crystal & space group & system & method & remark & result \\
\hline
lutetium-doped wurtzite Al0.67Sc0.33N (16.7% of cation sites) & - & stress-free, one Al24Sc16Lu8N48 SQS, most favourable unconstrained ferroelectric reversal path identified in a cell of 48 f.u. & DFT-PBEsol & not checked against measurements & energy barrier to polarisation reversal, ΔE_b 26.1 meV per formula unit \\
isolated Cr⁰–Lu⁰ atom pair & - & lowest state identified, atoms colliding head-on, vs. initial relative kinetic energy & scalar-relativistic Hartree-Fock & not checked against measurements & minimum internuclear distance at a collision energy of 1 eV 2.391 Å; minimum internuclear distance at a collision energy of 3 eV 2.069 Å; minimum internuclear distance at a collision energy of 10 eV 1.665 Å; minimum internuclear distance at a collision energy of 30 eV 1.351 Å; minimum internuclear distance at a collision energy of 100 eV 1.059 Å; minimum internuclear distance at a collision energy of 300 eV 0.836 Å \\
bare W(110) & - & (cyclopentadienyl)tris(dimethylamido)hafnium adsorbed on a full inhibitor layer of ethanethiol (bound by EtSH → C2H5S* + ½ H2; 6.1 per nm²), 1.48 nm² cell, gas at 10 Pa & transition-state theory on r2SCAN+rVV10 & not checked against measurements; with estimated vibrations & log10 of the fractional coverage of physisorbed or chemisorbed intact molecules in equilibrium with the gas at 250 °C, not counting reactions -11.2 \\
the gas-phase oxidative addition RhCl(CO) + H2 → RhH2Cl(CO) & - & - & PW6B95-D3(BJ)//ωB97X-D3(BJ) & the same calculation in ωB97M-V missed its lab check on transition metals' reaction enthalpies & enthalpy of reaction at 298 K -106.6 kJ mol⁻¹ \\
gas-phase dissociative ionization e⁻ + Si(iBu)F2 → Si(iBu)F + F⁺ + 2 e⁻ & - & - & PBE0-D3(BJ)//ωB97X-D3(BJ) & not checked against measurements & 0 K thermochemical limit for the reaction 22.64 eV \\
cleavage of the Si–N bond by aqueous HF2⁻ in the Si(OH)3-NHSi(CH3)3 cluster model of SiCN & - & extra explicit waters: 3, etchant: 1 M, mechanism: associative & ωB97M-V/C-PCM//B3LYP-D4 & this method missed its lab check; ωB97M-V's Si-N barriers are far below those from measured etch rates & maximum Gibbs energy rise from the reactants or any minimum to a later transition state at 25 °C 55.6 kJ mol⁻¹; common logarithm of the transition-state theory (TST) rate per bond per second in 1 molar etchant at 25 °C 3.1 \\
aqueous Si–C bond cleavage by H2O, assisted by NH3, in the low-k organosilicate model cluster SiF3-CH3 & - & extra explicit waters: 3, etchant: 1 M, mechanism: associative & r2SCAN-D4/SMD//B3LYP-D4 & this method missed its lab check; the change with temperature is unreliable & common logarithm of the transition-state theory (TST) rate per bond per second in 1 molar etchant at 80 °C -6.6 \\
an adlayer of CH3C on Al/Co-terminated CoAl(110) & - & 0.91 nm² cell & rev-vdW-DF2 & not checked against measurements & average formation energy per adsorbed species at 1.1 per square nanometre, relative to CH4 and H2 in the gas phase 1.17 eV; average formation energy per adsorbed species at 2.2 per square nanometre, relative to CH4 and H2 in the gas phase 1.18 eV; average formation energy per adsorbed species at 3.3 per square nanometre, relative to CH4 and H2 in the gas phase 1.18 eV; average formation energy per adsorbed species at 4.4 per square nanometre, relative to CH4 and H2 in the gas phase 1.18 eV \\
the reaction SiFI* → SiI* + F* on Si-terminated tetragonal MoSi2(112) & - & - & r2SCAN+rVV10//rev-vdW-DF2 & not checked against measurements; the surface itself rearranges & reaction energy E_rxn, non-interacting separate adsorbates -0.34 eV \\
wurtzite GaN & P6_3mc & point defect Ge_{N}, charge 0, spin 1/2, about C1 symmetry, nucleus: Ga with 3 N at 1.93 to 1.96 Å and 1 Ge at 2.26 Å, 2.26 Å from the atom with the most spin & PBEsol on HSE06 geometries & the isotropic part lacks core polarization & ⁶⁹Ga isotropic hyperfine coupling 27.8 MHz; ⁶⁹Ga anisotropic hyperfine parameter b (A∥ = a + 2b) 14.2 MHz \\
wurtzite AlN co-doped with Mg (25% of cation sites) and Ta (12.5% of cation sites) & - & (0001)-oriented film at +2% epitaxial strain, biaxial, one Al30Mg12Ta6N48 special quasirandom structure, uniform switching through the hexagonal layered (h-BN-type) phase & DFT (LDA) & not checked against measurements & energy barrier to polarisation reversal, ΔE_b 68.7 meV per formula unit; end-point energy difference of the switching path (final minus initial) at fixed dopant arrangement -1.1 meV per formula unit; P_sp (half the switching charge along c) 107.6 μC cm⁻² \\
the reactant complex of the gas-phase oxidative addition Co(CH2CHCH2)(CO)2 + SiH2Cl2 → Co(CH2CHCH2)(SiH2Cl)Cl(CO)2 & - & singlet & PBE0-D3(BJ)//ωB97X-D3(BJ) & not checked against measurements & relative enthalpy ΔH at 298 K (isolated reactants taken as zero) -50.0 kJ mol⁻¹ \\
GaInO4Zn & R3m & point defect Ca_{Ga}, ordered cell, defect charge -1, defect density 1e20 cm⁻³, scattering by free carriers not included & PBEsol (partly with r2SCAN force constants) + T-matrix and Boltzmann transport & the same calculation in r2SCAN missed its lab check on dopants that give free carriers; the defect's scattering is probably a little low; the real, disordered material conducts heat much less well & average rate of phonon scattering by defects at 0.5 THz from bond-stiffness changes alone 0.0089 ns⁻¹; average rate of phonon scattering by defects at 1 THz from bond-stiffness changes alone 0.15 ns⁻¹; average rate of phonon scattering by defects at 1.5 THz from bond-stiffness changes alone 0.90 ns⁻¹; average rate of phonon scattering by defects at 2 THz from bond-stiffness changes alone 10 ns⁻¹; average rate of phonon scattering by defects at 3 THz from bond-stiffness changes alone 44 ns⁻¹; average rate of phonon scattering by defects at 4 THz from bond-stiffness changes alone 54 ns⁻¹ \\
one Co adatom on unsupported graphene with one missing C atom, under 4% biaxial tension & - & - & rev-vdW-DF2 on r2SCAN+rVV10 geometries & not checked against measurements; leaving the opening costs more & energy barrier for passing through the monolayer from the landing site 1.40 eV \\
a 3-layer stack of InSe in AbbA CaaC AccA stacking & - & sites lettered from the bottom, anions in capitals & DFT (LDA) & not checked against measurements & lattice constant a (taken from the isolated layer and kept fixed) 3.951 Å; electrostatic potential difference (vacuum above minus vacuum below) 11.1 mV; vertical 2D polarization (up is positive) 0.098 pC/m \\
amorphous In-Ga-Zn-O (In:Ga:Zn = 2:1:2) & - & O atom (bonded to 1 Ga and 2 Zn; 2.77 Å from the defect) at an O vacancy (charge +2; the missing O was bonded to 2 In and 1 Zn; nearest metals In at 2.1 Å, In at 2.4 Å, Zn at 2.7 Å, Ga at 3.1 Å and Zn at 3.4 Å) & DFT-r2SCAN & not checked against measurements; a learned potential made the glass; without the cell's charged background, about 0.2 eV higher per unit of positive charge; with the core hole its sign may differ & ΔE_B(O 1s, initial state) with respect to the pristine-film O average -0.03 eV; initial-state oxygen 1s core-electron binding energy minus that of the same atom without the defect 0.37 eV \\
gaseous TaO(NH2)3 & - & name: triamidooxotantalum & ωB97M-V without VV10//ωB97X-D3(BJ) & not checked against measurements & mean static electronic polarisability 10.6 Å³ \\
SiHMe3 adsorbed on bare Ti(0001) & - & coverage 0.84 per nm², intact & r2SCAN+rVV10 & the slab's magnetism is unchecked; the slab's magnetism is probably much exaggerated; at best metastable, as a reacted form is lower in r2SCAN+rVV10 & ΔΦ -0.80 eV; size of the Hirshfeld-partitioned spin moment on the adsorbed species 0.45 Bohr magnetons \\
Al/Ni-terminated NiAl(110) with adsorbed Ni(C2H4)Cl & - & - & rev-vdW-DF2 & - & q_Bader(ads) -0.91 e; adsorption-induced work function shift Δφ for a surface area of 0.94 nm² per adsorbate -0.22 eV; highest harmonic vibrational frequency of the adsorbate 3107 cm^-1 \\
dissociative attachment of a free electron to an isolated MoBr molecule producing Mo and Br⁻ & - & - & B2GP-PLYP-D3(BJ)//ωB97X-D3(BJ) & not checked against measurements & 0 K thermochemical limit for the reaction 0.08 eV \\
the aqueous oxidation of the Si-H bond of SiH-H on an edge of a ten-atom cage cut from silicon and capped with H, as on a (100) face (a cluster model of silicon) by H2O2 & - & 3 further explicit waters, etchant at 1 mol/L, an alternative to the lowest path found, one-step oxidation & ωB97M-V/C-PCM//B3LYP-D4 & this method missed its lab check; probably too high, as this functional overestimates saddles with a long O-O bond & maximum Gibbs energy rise from the reactants or any minimum to a later transition state at 25 °C 181.1 kJ mol⁻¹ \\
the gas-phase dissociative electron attachment e⁻ + ZrCpCl2 → ZrCpCl⁻ + Cl & - & - & r2SCAN-D4//ωB97X-D3(BJ) & not checked against measurements; a ground state's spin is unsure & 0 K thermochemical limit for the reaction 4.21 eV \\
amorphous Ga2O3 & - & Ga atom (neighbours O at 1.82, 1.86 and 1.90 Å; nearest metal Ga at 2.94 Å; 4.78 Å from the defect) with the most spin in its sphere at an O vacancy holding one H (charge 0; as H on metal; the missing O was bonded to 3 Ga; nearest metals Ga at 1.8 Å, Ga at 1.8 Å, Ga at 1.9 Å, Ga at 3.1 Å and Ga at 3.7 Å) & DFT-r2SCAN & not checked against measurements; a learned potential made the glass; this method's Ga and In couplings were 30 to 70% too small in two measured radicals; the isotropic part lacks core polarization; this form is never the stable one in HSE06 & Fermi contact term of the ⁶⁹Ga nucleus 2481 MHz; ⁶⁹Ga hyperfine tensor eigenvalue closest to zero 2402 MHz; ⁶⁹Ga hyperfine tensor eigenvalue of second-largest magnitude 2406 MHz; largest-magnitude principal value of the ⁶⁹Ga hyperfine tensor 2633 MHz \\
clean (111) facet of Cu & - & reaction RuO4 → RuO4* (between the inhibitors) at a full inhibitor layer of trichloro(propyl)silane (bound by Si(nPr)Cl3 → SiC3H7Cl2* + Cl*; 2.0 per nm²), supercell area of 1.48 nm² & rev-vdW-DF2//r2SCAN+rVV10 & not checked against measurements; the inhibitors move aside, over an unknown barrier & reaction energy with the products still adsorbed, referenced to the separated reactants -2.94 eV \\
Ag-doped (10-11)[1-210] symmetric tilt grain boundary in hcp Ru & - & dopant on Ru site, 7.6 dopant atoms/nm² & PBEsol + Landauer transport & the same calculation in r2SCAN missed its lab check on pure metals' clean boundaries; may not be converged & impurity-induced excess boundary resistance (resistance × area) 0.383 fΩ m²; specific resistance 0.666 fΩ m²; mean electron reflection probability 51.9 %; area-normalized Landauer conductance 0.7787 ×10¹⁵ S/m² \\
β-N4Si3 & - & point defect Ir_{i}, charge -1, atom: N with 3 Si at 1.73 to 1.82 Å and 1 Ir at 2.15 Å, 2.2 Å from the defect & r2SCAN ΔSCF & such values missed their lab check & N 1s core-level shift relative to the same site in the perfect crystal -0.29 eV; N 1s BE shift referenced to the mean over N sites in the pristine host -0.19 eV; N 1s initial-state CLS vs. the equivalent site in defect-free bulk 0.20 eV; final-state contribution to the N 1s core-level shift relative to the same site in the perfect crystal -0.49 eV \\
Si_db (back-bonded to two Si and one O) in the vicinity of the interface of HfO2/SiO2 on a Si(001) substrate (model no. 2) & - & 0.5 Å into the Si from interface 1, the upper (001) face of Si against SiO2, total charge +1, reaction: Si-H + H in a bond of the channel → bare Si + H2 & DFT-r2SCAN & one path at one site in one model; only H's modes are counted; the same calculation in HSE06 missed its lab check & ZPE correction to the forward barrier (H) -0.084 eV; ΔZPE of the forward barrier for D -0.060 eV; ZPE correction to the reverse activation energy (H) 0.028 eV; zero-point correction to the reverse barrier with deuterium 0.020 eV; zero-point vibrational energy (ZPVE) correction to the energy of reaction, with H -0.112 eV; reaction-energy shift from zero-point motion for ²H -0.080 eV \\
interstitial H in amorphous Ga-Zn oxide (Ga:Zn = 2:1) & - & 168-atom sample no. 7 & HSE06 (relaxed in HSE06) & a learned potential made the glass; the activation energy is too high, to judge by measurements & long-range E_m from the lowest-energy site in the +1 charge state 1.29 eV \\
amorphous In-Ga-Zn-O (In:Ga:Zn = 1:4:1) & - & O atom (bonded to 2 Ga and 1 Zn; 2.56 Å from the defect) at an O vacancy holding one H (charge -1; as H on metal; the missing O was bonded to 1 In and 2 Ga; nearest metals Ga at 1.4 Å, In at 1.9 Å, Ga at 2.1 Å, In at 3.4 Å and Ga at 3.5 Å) & DFT-r2SCAN & such values missed their lab check; a learned potential made the glass; metals trap two of the electrons, and in HSE06 such forms are almost never as stable as charge +1; the sign means little, as η is near 1 & ¹⁷O quadrupolar coupling constant C_Q -3.98 MHz; asymmetry parameter of the nuclear quadrupole interaction 0.97 \\
the reaction Al(C2H5)3* → Al(C2H5)2* + C2H5* on Al-terminated θ-CuAl2(001) precovered with 1.1 acac per nm² & - & 1.83 nm² cell, acac: acetylacetonate & RPBE//rev-vdW-DF2 & - & energy of the activated complex relative to the reactant in the gas phase 0.25 eV \\
gaseous GeHCl & - & name: chlorogermylene & ωB97X-D3(BJ) & - & Ge-H internuclear distance 1.592 Å; Ge-Cl internuclear distance 2.177 Å; θ(Cl–Ge–H) 94 deg \\
first transition state in the aqueous cleavage of the Si-N bond of Si(NH2)2-NH in the ring Si(NH2)2NH(SiH2NH)2 (a cluster model of silicon nitride) by HF & - & 3 further explicit waters, etchant at 1 mol/L, associative path; at this point: Si-F forms & ωB97M-V/SMD//B3LYP-D4 & - & Wiberg bond index of the Si–N bond to the leaving group 0.80; q_IAO(central Si) 1.75 e; q_IAO(leaving N) -1.19 e; Wiberg bond index of the forming Si–F bond 0.15 \\